With DFT-HSE06, we obtain for ZnAlON [Pca21] a calculated band gap of 3.64 eV. With DFT (LDA), we obtain for CaNiGa4 [Cmcm] a bulk modulus of 85 GPa. Calculations on NiZnSb [F-43m] (pair: Ni Zn) with PET-OMATPES, in a cluster expansion on structures that the potential relaxed and DFT didn't yield a share of antisites at 1000 K by a learned potential's cluster expansion of 0.0 % and an ordering energy by a learned potential's cluster expansion of 229 meV per atom. With r²SCAN+rVV10, we obtain for NH4(HF)3F [R3c] a density of 1.66 g/cm³, an energy above competing phases of -8 meV/atom and a cohesive energy of 3.41 eV/atom. With r²SCAN+rVV10, we obtain for the Y3InN(110) surface [Pm-3m] a surface energy of 1.63 J/m². With r²SCAN+rVV10, we obtain for InAsTe3 [P21/c] a magnetic moment of 0.00 μB per atom. With DFT-r2SCAN, we obtain for Y3Fe2Si3 [Cmcm] a volume of 18.9 Å³ per atom. With DFT-r2SCAN, we obtain for LaNiCd [P-62m] a formation energy of -0.32 eV per atom. With r²SCAN+rVV10, we obtain for calcite (CaCO3) a depth of the self-trapped hole's level of 2.07 eV and a hole self-trapping energy of 0.89 eV. Calculations on BiSb7Te12 [C2/m] with DFT-r2SCAN yield a calculated band gap of 0.52 eV. With DFT-r2SCAN, we obtain for NbSiSb [P4/nmm] a density of 7.35 g/cm³, an energy above competing phases of -28 meV/atom, a cohesive energy of 5.01 eV/atom and a states at Fermi level of 0.16 per eV per atom. With r²SCAN+rVV10, we obtain for rock-salt PbTe [Fm-3m] a magnetic moment of 0.00 μB per atom. With r²SCAN+rVV10, we obtain for In5As3Se3 [Cm] a density of 5.46 g/cm³, an energy above competing phases of 6 meV/atom and a cohesive energy of 3.27 eV/atom. Calculations on sulvanite-type Cu3VTe4 with DFT-HSE06 yield a complexity factor of the holes in HSE06 of 2.0, a hole mass in HSE06, in the lightest direction of 0.46 mₑ, a hole mass in HSE06, in the heaviest direction of 0.46 mₑ, a least vertical distance from the holes' band to the next, near its edge, in HSE06 of 0.00 eV, an assured complexity factor of the holes in HSE06 of 2.0 and an assured density-of-states mass of the holes in HSE06 of 0.74 mₑ. With DFT-r2SCAN, we obtain for the point defect v(O) (q = 0) in NaYZnWO6 [P21] (O-rich conditions) a formation energy of 5.28 eV. Calculations on ScCoGe [Pnma] with DFT-r2SCAN yield a density of 6.34 g/cm³, an energy above competing phases of -50 meV/atom, a cohesive energy of 4.90 eV/atom and a states at Fermi level of 0.29 per eV per atom.